Calculated properties

compound, symmetry, system, experiment, method, remark, result
TlVF8 (thallium vanadium fluoride), Amm2, "ε = +2% along [001], all other strain components zero", -, hybrid DFT (HSE06), doubtful, hole effective mass mh* harmonically averaged over directions 0.866 m_e
C10Br8N2, P21/c, under 2 GPa pressure, -, r²SCAN+D3(BJ), without LO-TO splitting, highest-frequency Γ mode without LO–TO splitting 2151 cm-1
GdCuF6 (gadolinium copper fluoride), R-3m, -, -, DFT (r2SCAN), -, calculated band-gap energy 1.3 eV
Sn3Si (tin silicide), I-42d, -, -, DFT (PBEsol), -, volume 24 Å3/atom
Ti3Si5C8, P3m1, -, -, MGGAC, doubtful, hole effective mass mh* harmonically averaged over directions 1.157 m_e
Au8AgIn2, C2/m, -, -, DFT (PBEsol), -, mean bond length between the In site and its 12 nearest neighbours 2.959 angstrom
Cs2RbIrF6, I4/m, -, -, optB88-vdW, doubtful: it includes the strain energy of another functional's geometry, formation enthalpy -2.7 eV/atom
intermetallic Mn4FePtNi4, P4mm, +0.8% (001) biaxial strain, -, HISS, -, calculated band-gap energy 0.0 eV
elemental bismuth-IV, -, -2% strain applied along the [010] axis, -, HSEsol, doubtful, strain energy 1.890 meV per atom
SnMoS3Se, C2/m, -, -, r²SCAN+D3(BJ), -, calculated band-gap energy 0.0 eV
Ga2AlTe4 (gallium aluminum telluride), Aem2, -, -, WC, doubtful: it includes the strain energy of another functional's geometry, energy relative to the I-42m ordering 20.54 meV per atom
TiCl3, -, "sheet, +4% uniaxial strain along a shortest lattice vector", -, DFT (r2SCAN), -, electron affinity (EA) 5.2 eV
Al2PAs, R-3m, -, -, DFT (PBEsol), without LO-TO splitting, highest-frequency Γ mode without LO–TO splitting 416 cm-1
CoPt4Cu3, P3m1, -, -, DFT (PBEsol), -, net magnetic moment μ 0.3 μB/atom
InCl (indium monochloride), Fm-3m, -, -, r²SCAN+SOC, -, calculated smallest direct gap 1.578 eV
Cs2TlCl5, I4mm, -, -, HLE16, -, average ε∞ 2.267; static refractive index n(0) averaged over directions 1.506
Pb2SnO4 (lead orthostannate), I4/mmm, under 3 GPa pressure, -, DFT (r2SCAN), -, volume 15 Å3/atom
CdS (cadmium(II) sulfide), R3m, -, "CdS (phase not stated): hole mass = 0.81 m_e (1.7 K, cyclotron resonance)", DFT (r2SCAN), -, hole effective mass mh* harmonically averaged over directions 0.380 m_e
Cu2CdGeSe2Te2, Fmm2, -1.6% strain applied along the [100] axis, -, PET-OMat-S (machine-learned potential), -, strain energy 1.199 meV per atom; σ_uniaxial (tensile > 0) -0.871 GPa
RbVOBr4, C2, -, -, rev-vdW-DF2, doubtful, hole effective mass mh* harmonically averaged over directions 3.987 m_e
Lu2Cu2SrPbTe6, Amm2, -, -, optB86b-vdW, -, calculated band-gap energy 0.7 eV
intermetallic Nb3Cr5, Cmmm, -, -, DFT (PBEsol), -, crystal density 8.251 g cm⁻³; average nearest-neighbor distance 2.575 angstrom; unit-cell parameter a 6.018 angstrom; lattice parameter b 8.526 angstrom; unit-cell edge length c 4.226 angstrom; mean bond length between the Nb site and its 8 nearest neighbours 2.606 angstrom
intermetallic Co3Ru2Cu2, C2/m, keeping the Co3Ni2Cu2 lattice, -, hybrid DFT (HSE06), -, calculated band-gap energy 0.0 eV
SrPb2SnTe3S, Pm, -, -, mTASK, -, electron band mass 0.32 m_e